Simulation summary

Crystal; Symmetry; Case; Method; Remark; Result; expt.
ordered MgSn0.25Ge0.25Si0.5O3; P1; (100) biaxial strain, ε = +2%; rigid-ion Morse (force field); doubtful: it relaxed to a cell whose proportions differ from the given one's by over 8%; mean in-plane stress, positive in tension 1.787 GPa; -
Fe5Co2; Fmmm; +1.2% biaxial strain in the (001) plane; PBE; -; net magnetic moment 2.29 μB per atom; -
TiReS3Te; P3m1; -; PBE; doubtful: it includes the strain energy of another functional's geometry; formation energy -0.59 eV per atom; -
In6Te7; P21/m; at a pressure of 6 GPa; PBEsol0; -; calculated band gap 0.00 eV; -
strontium nitride chloride; R-3m; (0001) biaxial strain, ε = -1.5%; PBE; without LO-TO splitting; highest zone-center phonon frequency 389 cm⁻¹; -
MgHg2Zn2O5; C2/m; -; AM05; -; volume 11.6 Å³ per atom; -
ordered Sc0.125Ga0.5Al0.375N; Pm; uniaxial [100] strain of -2%; PBEsol; -; mean electron effective mass 0.25 electron masses; -
BaSnTi2O6; Amm2; -; GW (G0W0@PBE); -; calculated smallest direct gap 2.978 eV; -
ordered Mg0.5Cd0.5S0.5Se0.5; P3m1; +2.4% biaxial strain in (10-10), no Poisson relaxation; PBE; without LO-TO splitting; highest zone-center phonon frequency 269 cm⁻¹; -
ordered In0.75Ga0.25N; P63mc; (10-10) biaxial strain, ε = +2%; GFN1-xTB (tight binding); -; "energy relative to the unstrained cell 5.666 meV/atom; mean in-plane stress, positive in tension 2.781 GPa"; -
Zr3Si3N8; P-6; -; r2SCAN; -; calculated smallest direct gap 2.542 eV; -
Ba4HfO6; R-3c; uniaxial [0001] strain of +1%; PBEsol; -; "lattice constant a 10.30 Å; lattice constant c 12.97 Å; density 6.890 g/cm³; mean distance to the nearest neighbour 2.348 Å; shortest distance from Hf to its first shell of neighbours 2.117 Å; longest distance from Hf to its first shell of neighbours 2.117 Å"; -
HfMoN2; P-6m2; (11-20) biaxial strain, ε = +1.2%; PBE; -; "lattice constant a 3.003 Å; lattice constant c 11.62 Å; density 11.19 g/cm³; mean distance to the nearest neighbour 2.246 Å; shortest distance from Hf to its first shell of neighbours 2.274 Å; longest distance from Hf to its first shell of neighbours 2.287 Å"; -
W4S5Se3; P3m1; -; GFN1-xTB (tight binding); -; mean electron effective mass 0.59 electron masses; -
Zr2PtNi; P4/mmm; -; RPBE; -; volume 18.0 Å³ per atom; -
ilmenite-type MnNiO3; -; uniaxial [1-100] strain of +1.5%; PBE; not the ground state; "largest spin moment on one atom 2.911 μB; energy relative to the unstrained cell 1.489 meV/atom; uniaxial stress, positive in tension 3.468 GPa"; unstrained MnNiO3 (R-3): ordered moment 2.2 μB (for Mn, neutron diffraction)
ordered Mg0.5Zn0.5Se0.5Te0.5; Pmm2; -; PBEsol+U; -; volume 27.1 Å³ per atom; -
ordered W0.5Mo0.5O3; P21; -; PET-MAD-S 1.6 (machine-learned potential); -; lowest optical phonon at the zone centre (negative if imaginary) 71.18 cm⁻¹; -
CaGa5; F-43m; -; MACE-MPA-0 (machine-learned potential); -; lowest optical phonon at the zone centre (negative if imaginary) 57.45 cm⁻¹; -
LiTi3O4; Cmmm; at a pressure of 20 GPa; AM05; -; calculated band gap 0.00 eV; -
TaMo; Cmmm; -; WC; -; "density of states at the Fermi level 0.653 states/eV per atom; mean Fermi velocity 6.961 10⁵ m/s"; -
ZnSnSeTe; R3m; -; PBE; -; formation energy -0.33 eV per atom; -
Pd2Au3Ag; C2/m; (001) biaxial strain, ε = +1%; WC; -; density of states within about 0.2 eV of the Fermi level 0.355 states/eV per atom; -
InF3; R-3c; at 5 GPa; AM05; without LO-TO splitting; highest zone-center phonon frequency 572 cm⁻¹; -